Calculated properties

* aqueous species WO2(C6H4O2)(OH)(H2O)⁻, octahedral, singlet, ligand bound by 2 phenolic O; ligand, in any protonation state: catecholate: B3LYP-D4/C-PCM with 12 explicit outer waters mean bond length from W to the ligand's phenolic O 2.055 Å, mean bond length from W to oxo 1.755 Å, mean bond length from W to hydroxide 1.941 Å, mean bond length from W to water 2.372 Å, number of hydrogen bonds donated to the outer waters 3, number of hydrogen bonds accepted from the outer waters 5